YMnAlO5 (space group Pbam) was studied in r2SCAN+U, where its E(VB) − E(VB−1) in the spin channel of the valence-band maximum equals 0.01 eV.

Within DFT-r2SCAN, trigonal Al$_{2}$MgGe$_{2}$ (space group P$\bar{3}$m1) is found to have an optical absorption per unit volume of a small spherical particle in water between 400 and 700 nm of 3.1 μm²/μm³ and an optical absorption per unit volume of a small spherical particle in water between 700 and 1350 nm of 0.31 μm²/μm³.

monoclinic C$_{6}$H$_{8}$N$_{4}$S (space group C2/c) was studied in r2SCAN+rVV10, where its main component V$_{zz}$ of the EFG tensor at S equals 21.3 ×10²¹ V/m², its S-site field-gradient asymmetry parameter equals 0.65, its S quadrupolar coupling magnitude equals 35.8 MHz and its maximum sulfur nuclear quadrupole resonance (NQR) frequency equals 19.1 MHz.

trigonal MnMg$_{2}$CaH$_{8}$ (space group P$\bar{3}$m1) was studied in DFT-HSE06, where its theoretical bandgap equals 2.29 eV.

KCuCrCl6 (space group C2) was studied in r2SCAN+U+rVV10, where its n(K 3p) per atom summed over filled states equals 6.0, its K 3p-band center vs. VBM (occupied states) equals -11.63 eV, its n(Cu 3d) per atom summed over filled states equals 9.3, its Cu 3d-band center vs. VBM (occupied states) equals -3.37 eV, its n(Cr 3d) per atom summed over filled states equals 4.4 and its Cr 3d-band center vs. VBM (occupied states) equals -2.11 eV.

cubic IrNbTa$_{2}$ (space group Fm$\bar{3}$m) was studied in DFT-r2SCAN, where its optical absorption per unit volume of a small spherical particle in water between 400 and 700 nm equals 8.6 μm²/μm³ and its optical absorption per unit volume of a small spherical particle in water between 700 and 1350 nm equals 2.2 μm²/μm³.

rhombohedral YTlNa$_{2}$Cl$_{6}$ (space group R$\bar{3}$) was studied in r2SCAN+rVV10, where its average Bader volume per Na atom equals 9.5 Å^3, its average Bader volume per Tl atom equals 32.2 Å^3, its average Bader volume per Y atom equals 13.9 Å^3 and its average Bader volume per Cl atom equals 35.8 Å^3.

cubic PtYBa$_{2}$O$_{6}$ (space group Fm$\bar{3}$m) was studied in DFT-r2SCAN, where its ε$_{1}$ at 633 nm equals 3.1 and its imaginary part of the dielectric function at 633 nm equals 1.2.

Within r2SCAN+rVV10, SnF3 (space group P-1) is found to have a n(Sn 5s) per atom summed over filled states of 1.1, a Sn 5s-band center vs. VBM (occupied states) of -4.04 eV, a n(Sn 5p) per atom summed over filled states of 0.7, a Sn 5p-band center vs. VBM (occupied states) of -4.64 eV, a n(F 2p) per atom summed over filled states of 5.6 and a F 2p-band center vs. VBM (occupied states) of -4.20 eV.

Within DFT-r2SCAN, Li2NiP2 (space group P4/mbm) is found to have an average Bader volume per Li atom of 3.5 Å^3, an average Bader volume per Ni atom of 15.5 Å^3 and an average Bader volume per P atom of 22.3 Å^3.

monoclinic PdBa$_{2}$AsH (space group P2$_{1}$/m) was studied in r2SCAN+rVV10, where its n(Ba 5p) per atom summed over filled states equals 6.0, its Ba 5p-band center vs. VBM (occupied states) equals -13.93 eV, its n(Pd 4d) per atom summed over filled states equals 9.6, its Pd 4d-band center vs. VBM (occupied states) equals -2.89 eV, its n(As 4s) per atom summed over filled states equals 1.8 and its As 4s-band center vs. VBM (occupied states) equals -10.12 eV.

Within DFT-r2SCAN, RuZn2Al (space group Immm) is found to have a volume of 13.5 Å³ per atom.